First-principles data

inverse perovskite Sc3AlC, neutral C vacancy, 40-site supercell | GGA-PBE | average outward displacement of the defect's nearest neighbors: 0.048 Å | max. displacement of host atoms: 0.048 Å
MoSTe (space group No. 8), 2D slab, layer number N = 1 | HSE06@PBE (remark: doubtful) | ionization potential: 5.03 eV
corundum-type dititanium trioxide(10-11), thickness t = 8.3 Å | BLYP | N(E) within ~0.2 eV of EF: 0.422 states/eV per atom
Rh (elemental rhodium), (111) slab, ~11 Å thick, outermost Rh replaced by Pd | DFT-LDA | N(E) within ~0.2 eV of EF: 1.335 states/eV per atom
In2Ga3P5 (space group Cm), (010) surface, 8.0 Å film | r²SCAN | ionization potential: 5.55 eV
GaSiGe2 (space group No. 1), neutral Ge self-interstitial, 32-site supercell | optB86b-vdW | N(E) within ~0.4 eV of EF: 0.365 states/eV per atom
GeSi5 (space group Imm2), (010) surface, 17.4 Å film, hydrogen-capped | r²SCAN (remark: doubtful: it includes the strain energy of another functional's geometry) | surface formation energy with respect to the bulk and H2 molecules: 0.150 J/m2
HfTiS4 (space group No. 164), neutral Hf self-interstitial, 24-site supercell | PBE+D3(BJ) | max. displacement of host atoms: 0.155 Å
AsVO4 (space group No. 63) | LDA+U | electron effective mass m*: 0.70 m0
WMo(010) (space group No. 65), thickness t = 6.7 Å | GGA-PBEsol | WF: 4.82 eV
rutile VO2 (space group P42/mnm), (001) surface, 7.1 Å film | GGA-PBE | WF: 4.82 eV; vs expt.: VO2 (P21/c): work function 4.81 eV
ε-Au3In | GGA-PBEsol | N(E) within ~0.2 eV of EF: 0.308 states/eV per atom